First-principles data

Compound  Space group  System  Functional  Result
hexagonal perovskite Ba5Nb4O15  -  gap: own, wavelength: 589, thickness: 500  DFT-r2SCAN  computed height of the onset of absorption above the band gap 0.39 eV; computed Kane energy of the transition across the least direct gap 0.02 eV; refractive index at 589 nm 2.20; birefringence at 589 nm 0.109
Y2Zr2N3 (yttrium zirconium nitride)  R-3m  (01-18) surface plane  DFT-PBEsol  surface energy 1.18 J/m2
MnTaO4  P-1  -  DFT-HSE06  computed band gap 2.99 eV
CaRu2Ge2 (calcium ruthenium germanide)  I4/mmm  -  DFT-r2SCAN  shear modulus 56 GPa; Young's modulus 144 GPa